Computed values

- Al1 Ru1 in Pm$\bar{3}$m, no. 221, V_Al–O complex: r2SCAN (remark: not checked against measurements; the lone vacancy reconstructs, with one Ru atom moved from its own site to a site of Al) log10 of the vacancy concentration per host atom required to trap 50% of the O at 100 °C -11.8, log10 of the vacancy concentration per host atom required to trap 50% of the O at 400 °C -6.8, log10 of the vacancy concentration per host atom required to trap 50% of the O at 800 °C -4.5
- HfCl$_4$-adsorbed hydroxylated bixbyite Y$_2$O$_3$ (111) surface, 3.1 bridging OH groups/nm², undissociated, 0.52 molecules/nm²: r2SCAN+rVV10 (remark: not checked against measurements; at best metastable, as a reacted form is lower in r2SCAN+rVV10; a bond of the surface opens) adsorption energy (negative if bound) -3.64 eV
- O vacancy near the interface of amorphous HfO$_2$ on one-layer MoS$_2$, molecular O$_2$ reference state, Fermi level at E$_v$ of the MoS$_2$ monolayer, site bonded to 3 Hf lying 4.2 Å into amorphous HfO$_2$ from interface 1: HSE06+D3(BJ) (remark: one site in one model; not checked against measurements) defect formation energy in charge state +1 3.50 eV, defect formation energy in charge state 0 6.21 eV
- (100)-oriented orthorhombic HfO$_2$ on amorphous Al$_2$O$_3$, O atom (bonded to 3 Hf at 2.03 to 2.16 Å; 5.8 Å into the orthorhombic HfO2 from the interface) in a stack: HSE06 (remark: one small model of the interface) O IAO charge (ground state) -0.78 e
- a single Co adatom on Co(0001) with Ag in a quarter of its top layer: transition-state theory on RPBE (remark: not checked against measurements; the added element's arrangement is assumed; the prefactor is assumed, and may be tenfold off) rate constant k$_{ex}$(25 °C) per path for exchange with a surface atom 5.4e-09 s⁻¹, rate constant k$_{ex}$(100 °C) per path for exchange with a surface atom 8.9e-05 s⁻¹, rate constant k$_{ex}$(250 °C) per path for exchange with a surface atom 5.8 s⁻¹, rate constant k$_{ex}$(400 °C) per path for exchange with a surface atom 2700 s⁻¹
- gaseous PMe2Ph, name: dimethyl(phenyl)phosphine: ωB97M-V//ωB97X-D3(BJ) contribution of phosphorus 3p atomic orbitals to the molecular orbital that loses an electron on vertical ionization 47 %, contribution of carbon 2p atomic orbitals to the molecular orbital that loses an electron on vertical ionization 36 %, contribution of phosphorus 3s atomic orbitals to the molecular orbital that loses an electron on vertical ionization 10 %, contribution of hydrogen 1s atomic orbitals to the molecular orbital that loses an electron on vertical ionization 5 %, RMS radius of the vertically ionized orbital 2.2 angstrom
- surface decomposition of WBr4* to WBr3* + Br* on the Si termination of tetragonal-phase WSi2(112): harmonic transition-state theory on rev-vdW-DF2 (remark: this method missed its lab check on barriers; the surface itself rearranges; the saddle has no imaginary mode on a rigid slab; the saddle is mainly another motion than the bond's breaking; further bonds break past the saddle) log10 k$_{fwd}$ (s⁻¹) at 200 °C 12.0, log10 k$_{fwd}$ (s⁻¹) at 300 °C 12.0, log10 k$_{fwd}$ (s⁻¹) at 400 °C 12.1
- MoF adsorbed on Mo(111): rev-vdW-DF2 q$_{ads}$ (Bader) -0.50 e, Δφ on adsorption at 1.2 nm² per adsorbate 0.19 eV, highest-frequency harmonic mode of the adsorbate 433 cm⁻¹
- a-SnO$_2$, reaction Sn-O + HF → Sn-F + H-O of one molecule with one Sn-O bond, attack at the Sn of one SnO6 unit, 2.25 Å bond taken as typical, leaving O shared by 3 Sn at 106° and 118° to this bond: r2SCAN+rVV10 (remark: a learned potential made the glass; other bonds change too; the molecule splits at another bond first) zero-point vibrational energy correction to the reaction energy (isolated molecule and bare glass as reactants) 0.12 eV
- amorphous 4:1:1 indium-gallium-zinc oxide, O atom (neighbours In at 2.07 Å (which has 5 O), In at 2.10 Å (5 O), In at 2.12 Å (4 O), In at 2.53 Å (6 O); 2.79 Å from the defect) at an O vacancy holding two H (charge 0; as two H on metals; the missing O was bonded to 4 In; nearest metals In at 2.2 Å, In at 2.2 Å, In at 2.2 Å, In at 2.3 Å and In at 3.7 Å): HSE06 ΔSCF on r2SCAN geometries (remark: not checked against measurements; a learned potential made the glass; includes a lasting rearrangement of the glass) core-electron binding energy shift ΔCEBE of O 1s from the O mean in the defect-free film -0.02 eV
- otherwise H-covered AlN(0001), reaction NH2* + H* → NH* + H2(g) (elimination from an adsorbed fragment; the group's H leaves with the other site's H) at two neighbouring top atoms (Al-NH2 and Al-H), H on three top atoms in four, 1.00 nm² cell: ωB97M-V//r2SCAN+rVV10 (remark: not checked against measurements; the surface rearranged as it relaxed) E$_a$ 1.59 eV, reverse activation energy from the adsorbed products 0.96 eV
- bare TiN(100), inhibitor layer of 1-hexyne (bound by BuCCH → C6H9* + ½ H2), 1.78 nm² cell: r2SCAN+rVV10 (remark: this method missed its lab check on layers' densities and losses; its electronic state is in doubt; the full layer is unfavourable at 200 °C and 100 Pa) reaction energy per added molecule from 5 to 5.6 per nm² -0.67 eV, reaction energy per added molecule from 5.6 to 6.2 per nm² 0.21 eV
- Al3 Lu1 in Pm$\bar{3}$m, no. 221, Lu_Al–V_Al defect complex: RPBE (remark: the same calculation in r2SCAN missed its lab check on diffusion in compounds) migration barrier 0.98 eV, activation energy for diffusion (formation + migration), stoichiometric crystal at 300 °C 3.84 eV
- zinc-blende BP in F-43m, Ta on B's site, charge +2, Ta relaxed off the site, no free-carrier scattering: HSE06 (partly with r2SCAN force constants) + T-matrix and Boltzmann transport (remark: the same calculation in r2SCAN missed its lab check on dopants that give free carriers; from a small supercell, whose images affect the defect strongly) k$_L$ (300 K, defect conc. 1e17 cm⁻³) 525 W/(m K), lattice thermal conductivity at room temperature for a defect concentration of 1 × 10¹⁸ cm⁻³ 467 W/(m K), lattice thermal conductivity at room temperature for a defect concentration of 1 × 10¹⁹ cm⁻³ 299 W/(m K), k$_{ph}$ (300 K, defect conc. 1e20 cm⁻³) 104 W/(m K)
- Hg2 Rb1 in Imma, no. 74, structure optimized with r2SCAN, axes chosen so that c > b > a: PBEsol + Boltzmann transport with a constant mean free path (remark: not checked against measurements) three-axis average of the transverse orbital MR at a field-mean free path product of 100 T nm 2.2 %, three-axis average of the transverse orbital MR at a field-mean free path product of 1000 T nm 50 %, orbital Δρ/ρ (B ∥ I, three-axis average, Bℓ = 100 T nm) 2.0 %, orbital Δρ/ρ (B ∥ I, three-axis average, Bℓ = 1000 T nm) 31 %
- Ru in P6$_3$/mmc, no. 194, Be_Ru at the unstable stacking fault along the 1/3[1$\bar{1}$00] slip path on (0001): r2SCAN (remark: not checked against measurements; the reference site may not be converged) ΔE$_{seg}$ (site adjacent to the fault plane, nearest position, negative = segregation favored) -0.458 eV, change in fault energy per 1% of sites, estimated for a dilute random solid solution -20.1 mJ/m²
- gaseous Ru(MeCp)(NH2)⁻, doublet, anion of: amido(methylcyclopentadienyl)ruthenium: ωB97X-D3(BJ) shortest central atom–ligand distance d(Ru–C) 2.125 angstrom, longest centre–ligand distance r$_{max}$(Ru–C) 2.223 angstrom, ruthenium–nitrogen distance 1.974 angstrom, MeCp-Ru-N angle 154 degrees
- C49-TiSi$_2$, (111) single crystal, in-plane transport perpendicular to [10$\bar{1}$], fully diffuse surface scattering (p = 0): r2SCAN + a Boltzmann size-effect model (remark: not checked against measurements; its bulk resistivity comes from a calculation that missed its lab check) thin-film resistivity at 295 K and 5 nm thickness 83.1 μΩ-cm, thin-film resistivity at 295 K and 10 nm thickness 60.7 μΩ-cm, thin-film resistivity at 295 K and 20 nm thickness 48.3 μΩ-cm
- amorphous In-Ga-Zn oxide (In:Ga:Zn = 2:3:1), O atom (bonded to 1 In and 2 Ga; 2.75 Å from the defect) at interstitial H (charge -1; as a hydroxyl; nearest metals Ga at 2.5 Å, Ga at 2.6 Å, Ga at 2.6 Å, In at 2.9 Å and In at 2.9 Å): HSE06 on r2SCAN geometries (remark: such values missed their lab check; a learned potential made the glass; it may ionize in a larger cell; metals trap two of the electrons, and in HSE06 such forms are almost never as stable as charge +1) C_Q (e²qQ/h) of ¹⁷O 5.25 MHz
- AbA BcB-stacked MoSe$_2$ bilayer at 0° twist, out-of-plane pressure of 1 GPa, stacking labeled bottom to top, anions in uppercase: LDA (remark: not checked against measurements) theoretical band-gap energy 1.00 eV
- single silicon solute atom on a substitutional site 2.5 Å below the (110) surface of copper: r2SCAN+rVV10 on rescaled rev-vdW-DF2 geometries (remark: the same calculation in rev-vdW-DF2 missed its lab check on pure metals) substitution energy E$_{sub}$ (Si on the Cu site, elemental solid reference states) -0.28 eV, segregation energy E$_{seg}$ with respect to the same type of site at a depth of 3.7 Å (negative if this site is favoured) 0.01 eV
- gaseous HfCl3(OMe)⁻, doublet, anion of: trichloro(methoxo)hafnium: ωB97X-D3(BJ) shortest central atom–ligand distance d(Hf–Cl) 2.437 angstrom, longest centre–ligand distance r$_{max}$(Hf–Cl) 2.448 angstrom, hafnium–oxygen distance 1.949 angstrom, smallest ∠(Cl–Hf–Cl) 93 degrees, max. bond angle Cl-Hf-Cl 150 degrees, min ∠Cl-Hf-O 91 degrees
- gaseous ZrClBr2, name: dibromochlorozirconium: r2SCAN-D4//ωB97X-D3(BJ) (remark: not checked against measurements; a ground state's spin is unsure) adiabatic electron affinity 1.44 eV, VDE (anion) 1.70 eV
- parallel bilayer of GaS on H-MoTe2 in AbA CaaC stacking, stacking listed bottom to top, anions in uppercase, layers strained to a common in-plane lattice constant: HSE06-D3(BJ) on r2SCAN+rVV10 geometries (remark: not checked against measurements) out-of-plane potential difference (top minus bottom, in vacuum) 57.2 mV